Computed values

Within HSE, the random-alloy phase of Ag0.75Cu2.25PS4 [Pmn2_1, no. 31] is found to have a theoretical E_g (with SOC) of 2.28 eV, a theoretical smallest direct gap of 2.40 eV and a theoretical bowing constant of the band gap of 0.55 eV. Within r2SCAN+rVV10 with HSE06 band edges, a V_In center in AgMg2InTe4 (silver magnesium indium telluride) [I-42m, no. 121] is found to have an unpaired electron number in the q = +2 state of 1, an unpaired electron number in the q = +1 state of 0.00, an unpaired electron number in the q = 0 state of 1, an unpaired electron number in the q = -1 state of 2, an unpaired electron number in the q = -2 state of 1 and an unpaired electron number in the q = -3 state of 0.00. Within PBE0, the Mg_Zr–Si_Zr pair in baddeleyite (zirconia) (remark: the host may rearrange around Mg_Zr–Si_Zr(0)) is found to have a pairing energy (positive if bound) for Mg_Zr (q = 0) + Si_Zr (q = 0) → (Mg_Zr–Si_Zr) (q = 0) of 1.03 eV. The (100) surface of Ba2AgAu4Sb3 [P-4m2] (ending in BaAgAu2Sb over BaAu2Sb2 and, on the other side, ending in BaAu2Sb2 over BaAgAu2Sb) was studied in r2SCAN+rVV10, where its surface energy γ̄ (mean of top and bottom surfaces) equals 0.80 J m⁻² and its mean tensile surface stress averaged over in-plane directions equals 1.5 N/m. Within r²SCAN, the (001) face of Pd5As (palladium arsenide) [C2/m, no. 12] (outermost layer 2 Pd, subsurface Pd and, on the other side, outermost layer Pd, subsurface As) is found to have a surface energy γ̄ (mean of top and bottom surfaces) of 1.41 J m⁻² and a mean tensile surface stress averaged over in-plane directions of 0.6 N/m. Within r²SCAN, the (100) L21 SnMnCu2 surface (outermost layer half a plane of Cu, subsurface MnSn) is found to have a magnetic moment within the atomic spheres of the uppermost Mn atoms of 4.03 Bohr magnetons. Within HSE, the Ga_Sn–Nb_Sn pair in cassiterite (tin dioxide) (remark: shallow levels aren't counted) is found to have a maximum stable charge of 1 e and a lowest charge at which the defect is stable of 0 e. Within r²SCAN, a V_Si center in alpha-quartz silica (remark: the host may rearrange around v_Si(-2)) is found to have a (0/2−) CTL above the VBM of 3.32 eV. wurtzite GaP [P63mc] was studied in r2SCAN with HSE06 band edges, where its Fermi-level limit for hole doping measured upward from the top of the valence band equals -0.75 eV and its depth of the n-type pinning level below E_C equals -0.09 eV. Within r2SCAN with HSE06 band edges, Te vacancy in Ag2Al2TeS3 [C2] (in the growth that favours it most) is found to have an E_form (E_F at midgap) of 2.22 eV. Within r2SCAN with HSE06 band edges, a Ge_Zn center in ZnAg2GeSe4 [I-4, no. 82] (remark: further charges may be stable) is found to have a (2+/0) CTL above the VBM of 0.62 eV and a (2+/0) CTL below the CBM of 0.64 eV. Within r2SCAN+rVV10, the (10-1) face of Cs3AlP2 (cesium aluminum phosphide) [P2_1/c, no. 14] (outermost layer Cs, subsurface Cs and 2 Cs) is found to have a surface formation energy of 0.3 J m⁻². The (001) face of Mg-Ag compound Mg4Ag3 [I4/mmm, no. 139] (outermost layer Mg, subsurface Ag) was studied in r²SCAN, where its surface formation energy equals 0.8 J m⁻². The random-alloy phase of Mg0.625Cr0.375O [Fm-3m, no. 225] was studied in r²SCAN (remark: The cell didn't keep the structure that is given, since it was strained by 7%, so its values are those of a distorted form), where its mean magnitude of m_s(Cr) inside atomic spheres equals 3.02 Bohr magnetons. The (112) surface of Cu4TiSe4 [I-42m] (ending in 4 Cu over 4 Se, from the bulk band edges) was studied in r²SCAN, where its IP equals 5.3 eV. A vacancy of N next to interstitial H in BN [F-43m] was studied in HSE (remark: v_N–H_i can rearrange into a lower defect), where its (+/0) CTL above the VBM equals 3.39 eV and its donor ionization energy (+/0) equals 2.40 eV.